[r2SCAN on HSE06 geometries] alpha-gallium(III) nitride, Si on the N site, charge 0, spin 1/2, about C1 symmetry, nucleus: Ga with 4 N at 1.93 to 1.95 Å, 4.99 Å from the atom with the most spin (remark: the isotropic part lacks core polarization; in a test radical the isotropic part was over 25% off the all-electron value): isotropic hf interaction constant a of ⁶⁹Ga = 24.9 MHz, ⁶⁹Ga anisotropic hyperfine parameter b (A∥ = a + 2b) = 3.76 MHz
[r2SCAN on HSE06 geometries] zinc-blende GaAs (F-43m), vacancy of As, charge +2, spin 1/2, about C3v symmetry, nucleus: Ga with 4 As at 2.45 to 2.49 Å, 3.84 Å from the atom with the most spin, mean of 6 alike (remark: this charge is never the stable one; the isotropic part lacks core polarization; in a test radical the isotropic part was over 25% off the all-electron value): isotropic hf interaction constant a of ⁶⁹Ga = 31.7 MHz, ⁶⁹Ga anisotropic hyperfine parameter b (A∥ = a + 2b) = 1.73 MHz
[PBEsol on HSE06 geometries] β-gallia, Ga vacancy neighboring F on the O site, charge +1, spin 3/2, on the Ga site with 4 O at a mean 1.84 Å and the O site with 3 Ga at a mean 1.91 Å, about Cs symmetry, nucleus: Ga with 4 O at 1.82 to 1.87 Å, 1.87 Å from the atom with the most spin, mean of 2 alike (remark: the ground state is unsure; the isotropic part lacks core polarization): isotropic hf interaction constant a of ⁶⁹Ga = -32.4 MHz, ⁶⁹Ga anisotropic hyperfine parameter b (A∥ = a + 2b) = 0.57 MHz
[DD-PBE0 on HSE06 geometries] IGZO (P2/m, monoclinic), Ga self-interstitial, Ga and Zn ordered in rows, charge +2, spin 1/2, about Cs symmetry, nucleus: Ga with 5 O at 1.86 to 2.03 Å, 4.85 Å from the atom with the most spin (remark: this charge is never the stable one; the isotropic part lacks core polarization): isotropic hf interaction constant a of ⁶⁹Ga = 44.3 MHz, ⁶⁹Ga anisotropic hyperfine parameter b (A∥ = a + 2b) = 1.07 MHz
[PBEsol on HSE06 geometries] zinc-blende GaP (F-43m), vacancy of Ga, charge -2, spin 1/2, about C3v symmetry, nucleus: Ga with 4 P at 2.32 to 2.39 Å, 4.48 Å from the atom with the most spin, mean of 6 alike (remark: the isotropic part lacks core polarization): isotropic hf interaction constant a of ⁶⁹Ga = -6.91 MHz, ⁶⁹Ga anisotropic hyperfine parameter b (A∥ = a + 2b) = -0.17 MHz
[DD-PBE0 on HSE06 geometries] alpha-quartz SiO2 (P3221), Ga on Si's site next to P on Si's site, charge -1, spin 1/2, about C1 symmetry, nucleus: Ga with 4 O at 1.79 to 1.83 Å, part of the defect, 3.14 Å from the atom with the most spin (remark: this charge is never the stable one; the isotropic part lacks core polarization): isotropic hf interaction constant a of ⁶⁹Ga = -4.99 MHz, ⁶⁹Ga anisotropic hyperfine parameter b (A∥ = a + 2b) = 0.27 MHz